Computed values

DFT-r2SCAN gives La4P3O4 [Amm2] a nearest neighbours (P–P) of 2.16 Å and a nearest neighbours (La–O) of 2.33 Å.

r2SCAN+rVV10 predicts that K2Li2CeSe4 [C2/m] has a nearest neighbours (Li–Se) of 2.53 Å, a nearest neighbours (Ce–Se) of 2.85 Å and a nearest neighbours (K–Se) of 3.37 Å.

DFT-r2SCAN gives Zn2NF [I-42d] a nearest neighbours (Zn–N) of 1.90 Å and a nearest neighbours (Zn–F) of 2.23 Å.

DFT-r2SCAN predicts that CaMg6Ni6 [Immm] has a nearest neighbours (Ni–Ni) of 2.55 Å, a nearest neighbours (Mg–Ni) of 2.60 Å and a nearest neighbours (Ca–Mg) of 2.91 Å.

r2SCAN+rVV10 gives Ba1 Br2 N2 [P-3m1, No. 164] a nearest neighbours (N–N) of 1.09 Å, a nearest neighbours (Ba–N) of 3.11 Å and a nearest neighbours (Ba–Br) of 3.25 Å.

r2SCAN+U+rVV10 predicts that I4 Li2 V1 [Cmmm, No. 65] has a nearest neighbours (V–I) of 2.88 Å and a nearest neighbours (Li–I) of 2.95 Å.

r2SCAN+rVV10 gives Ag1 Te5 [Cm, No. 8] a nearest neighbours (Ag–Te) of 2.69 Å and a nearest neighbours (Te–Te) of 2.74 Å.

r2SCAN+rVV10 predicts that Ac5 La1 P6 [C2/m, No. 12] has a nearest neighbours (La–P) of 3.08 Å and a nearest neighbours (Ac–P) of 3.12 Å.

r2SCAN+rVV10 gives Br2 Cd1 F1 In1 [P21/m, No. 11] a nearest neighbours (Cd–F) of 2.29 Å, a nearest neighbours (In–F) of 2.43 Å and a nearest neighbours (Cd–Br) of 2.71 Å.

DFT-r2SCAN predicts that Ca1 F5 Sc1 [C2/c, No. 15] has a nearest neighbours (Sc–F) of 1.97 Å and a nearest neighbours (Ca–F) of 2.20 Å.

DFT-r2SCAN gives Ba1 Mg2 Si1 Zn1 [I4mm, No. 107] a nearest neighbours (Zn–Si) of 2.53 Å, a nearest neighbours (Mg–Si) of 2.80 Å and a nearest neighbours (Ba–Si) of 3.48 Å.

r2SCAN+rVV10 predicts that CH4O2N2 [P212121, No. 19] has a nearest neighbours (H–N) of 1.02 Å and a nearest neighbours (C–O) of 1.26 Å.

DFT-r2SCAN predicts that Ce1 F6 Li1 Na1 [P-31c, No. 163] has a nearest neighbours (Li–F) of 2.04 Å, a nearest neighbours (Ce–F) of 2.17 Å and a nearest neighbours (Na–F) of 2.31 Å.

DFT-r2SCAN gives Ge3 La2 Sn1 Zn4 [P-4m2, No. 115] a nearest neighbours (Zn–Ge) of 2.42 Å, a nearest neighbours (Zn–Sn) of 2.65 Å and a nearest neighbours (La–Zn) of 3.36 Å.

DFT-r2SCAN predicts that Zr2TiGa [P4/mmm] has a nearest neighbours (Zr–Ga) of 2.97 Å and a nearest neighbours (Zr–Ti) of 2.97 Å.

r2SCAN+rVV10 predicts that C8H20BiCuI5N [P-1, No. 2] has a nearest neighbours (H–C) of 1.09 Å, a nearest neighbours (N–C) of 1.52 Å, a nearest neighbours (Cu–I) of 2.61 Å, a nearest neighbours (Bi–I) of 2.90 Å and a nearest neighbours (H–I) of 2.98 Å.

r2SCAN+U gives Ce2 Cl6 Cs1 [P-31m, No. 162] a nearest neighbours (Ce–Cl) of 2.86 Å and a nearest neighbours (Cs–Cl) of 3.52 Å.

DFT-r2SCAN predicts that Co1 Ga1 Pt2 [P4/mmm, No. 123] has a nearest neighbours (Pt–Co) of 2.68 Å and a nearest neighbours (Pt–Ga) of 2.68 Å.

r2SCAN+rVV10 gives K3NaU2S6 [C2/m] a nearest neighbours (U–S) of 2.72 Å, a nearest neighbours (Na–S) of 2.91 Å and a nearest neighbours (K–S) of 3.07 Å.

r2SCAN+rVV10 predicts that Bi12 In1 Pt4 [Im-3, No. 204] has a nearest neighbours (Pt–Bi) of 2.78 Å and a nearest neighbours (In–Bi) of 3.68 Å.

r2SCAN+rVV10 gives Br4 Cs1 Hg2 [P1, No. 1] a nearest neighbours (Hg–Br) of 2.48 Å, a nearest neighbours (Hg–Hg) of 2.59 Å and a nearest neighbours (Cs–Br) of 3.54 Å.

DFT-r2SCAN gives Ba3 Li1 O9 Tc2 [P-3m1, No. 164] a nearest neighbours (Tc–O) of 1.86 Å, a nearest neighbours (Li–O) of 2.17 Å and a nearest neighbours (Ba–O) of 2.83 Å.

DFT-r2SCAN predicts that WMo4 [I4/m] has a nearest neighbours (Mo–Mo) of 2.73 Å and a nearest neighbours (W–Mo) of 2.73 Å.

DFT-r2SCAN gives BaCeBS4 [P21/m] a nearest neighbours (B–S) of 1.93 Å, a nearest neighbours (Ce–S) of 2.82 Å and a nearest neighbours (Ba–S) of 3.18 Å.